DFT results

## 0.64-µm-thick Ga4As3P layer doped at 1 × 10¹⁵ cm⁻³
PBE bands matched to HSE06, with golden-rule ionisation and PBE phonon scattering in an energy-diffusion equation results
field at which holes ionise 10⁴ times per cm: 0.363 MV/cm

## NiCu3Al7 [R3m]
r2SCAN results
density: 4.41 g/cm³
energy above competing phases: 25 meV/atom
cohesive energy: 4.07 eV/atom
states at Fermi level: 0.27 per eV per atom

## Pt2Al3 [P-3m1]
r2SCAN results
volume: 15.9 Å³ per atom

## germanium in silicon (001) strained by −2% and exposed to chlorine at Δμ = −0.29 eV
r2SCAN results
surface energy: 0.698 J/m²
clearing potential: -0.967 eV
distance to a phase boundary: 0.68 eV
segregation energy: -0.0321 eV

## LiScZrTe4 [P3m1]
r²SCAN+D4 results
volume: 27.9 Å³ per atom

## RbGeBr3 [P21/m]
r²SCAN+rVV10 results
hole self-trapping energy: 0.64 eV
depth of the self-trapped hole's level: 1.70 eV

## ZrCu4Al8 [I4/mmm]
r2SCAN results
energy of formation: -0.18 eV per atom

## Cs2Zn3S4 [Ibam]
r2SCAN results
density: 4.23 g/cm³
energy above competing phases: -35 meV/atom
cohesive energy: 3.13 eV/atom
observed: density 4.22 g/cm³ (Cs2Mn3S4 type, directly measured density)

## Ra5Sc4O11 [Cc], compare: mixture
RPBE results
volume in RPBE: 19.17 Å³ per atom
formation energy in RPBE: -2.791 eV per atom

## BaMo2As2 [I4/mmm]
r2SCAN results
volume: 22.3 Å³ per atom

## 1700 °C-grown cubic BN (anion share 1) Be-doped to 10^18.5 cm⁻³
Our DFT code (r²SCAN) results
remark: in holes, at the solubility limit
log10 of the doping limit per cm³: 19.56

## CaY3H11 [R3m]
r2SCAN results
net moment: 0.00 μB per atom

## +0.5%-strained H2N–Si(NH)–O–Si–F dimer structure
VASP (PBE, half hole) results
Si 2p shift of the left atom: 1.52 eV
Si 2p shift of the right atom: 2.03 eV

## Sr2AlH4I3 [P21]
r²SCAN+rVV10 results
density: 3.65 g/cm³
energy above competing phases: 44 meV/atom
cohesive energy: 3.13 eV/atom

## ThRu2Ge2 [I4/mmm]
r2SCAN results
volume: 18.2 Å³ per atom

## NiBe4Al [R-3m]
r2SCAN results
density: 3.72 g/cm³
energy above competing phases: 42 meV/atom
cohesive energy: 4.17 eV/atom
states at Fermi level: 0.17 per eV per atom

## RbIF4 [I4/mcm], H_i
the study of a defect (r²SCAN+rVV10, against HSE06's band edges) results
defect's formation energy in mid-gap, under the growth that favours it: 2.04 eV
formation energy of interstitial H⁺ at the valence-band top, from H2 gas: -1.20 eV

## Ag2CdSiS4 [I-42m]
r2SCAN results
volume: 22.3 Å³ per atom

## Zr2Sn2C [P63/mmc]
r2SCAN results
density: 7.24 g/cm³
cohesive energy: 5.75 eV/atom
states at Fermi level: 0.249 per eV per atom

## ThPtSn [F-43m], (111) surface
r²SCAN+rVV10 results
remark: may be polar
surface energy: 1.70 J/m²

## Na2UP2 [P-3m1], face: (0 0 1)
r2SCAN results
mean surface energy of the equilibrium shape: 0.36 J/m²
share of the equilibrium shape on its main form of face: 51 %
flatness of the equilibrium shape: 2.31
elongation of the equilibrium shape: 1
sphericity of the equilibrium shape: 0.75
formation energy of a 5 nm particle: -0.727 eV per atom

## boron-doped silicon with a dopant concentration of 10^18.8 cm⁻³, grown at 950 °C under a hydrogen partial pressure of 10^−2.5 bar
Our DFT code (r²SCAN) results
remark: in holes, at the solubility limit
log10 of the doping limit per cm³: 19.73

## fluorite-type BaBr2
r²SCAN+rVV10 results
energy of formation: -2.53 eV per atom
observed: BaBr2 (Pnma): formation enthalpy -755 kJ/mol (298 K)

## Zn2TeCl2 [I-4m2]
r²SCAN+rVV10 results
density: 4.31 g/cm³
energy above competing phases: 84 meV/atom
cohesive energy: 2.68 eV/atom